Simulation summary

DFT (LDA) gives TaWCN (R3m) a near-Fermi-level density of states (DOS, window half-width ≈ 0.2 eV) of 0.324 states/eV per atom and a ⟨vF⟩ of 6.687 10⁵ m/s. vdW-DF-C09 predicts that In₄Ga₃As₇ (R3m, no. 160) (-3% equibiaxial strain in (0001), other strain components zero) has a calculated band gap Eg of 0.00 eV. PET-OMat-S (machine-learned potential) gives Ag₃Cu₃Al₂ (Pm, no. 6) an isotropic shear modulus μ (Hill approximation) of 31.08 GPa and a Young's modulus (Voigt–Reuss–Hill average) of 85.14 GPa. DFT-PBEsol predicts that In5As2Sb3 (R3m) has a volume per atom of 32.0 Å³ per atom. DFT (LDA) gives MgGa₂H₈ (P3̄m1, no. 164) a calculated band gap Eg of 3.20 eV. PBE+D3(BJ) gives InSbSeTe₂ (P2₁/m, no. 11) a ρ of 6.543 g cm⁻³, a ⟨dNN⟩ of 2.867 angstrom, a lattice constant a of 7.244 angstrom, a b-axis length of 4.162 angstrom, a lattice parameter c of 9.888 angstrom and an angle between the a and c axes of the conventional cell of 103.6 °. mBJ gives BaMnO₃ (R3m, no. 160) (+4.5% equibiaxial strain in (0001), other strain components zero) a magnetization M of 0.20 Bohr magnetons per atom. DFT-PBEsol predicts that KTiSn2O6 (Amm2) has an E_form of -1.88 eV per atom.